First-principles data

Crystal; Symmetry; System; Method; Energy to give off H2 by the RPA [eV per molecule]
Ca₂H₆Os; Fm3̄m; -; the RPA on a reaction (on r2SCAN's orbitals); 1.85
Li2PtH6; Fm-3m; -; the RPA on a reaction (on r2SCAN's orbitals); 0.17
HLi; Fm3̄m; reaction: release_H2; the RPA on a reaction (on r2SCAN's orbitals); 1.93
orthorhombic H₂Sr; -; reaction: release_H2; the RPA on a reaction (on r2SCAN's orbitals); 1.95
AlH₅Mg; C222₁; -; the RPA on a reaction (on r2SCAN's orbitals); 0.19
Cs₂H₆Pd; Fm3̄m; reaction: release_H2; the RPA on a reaction (on r2SCAN's orbitals); -0.13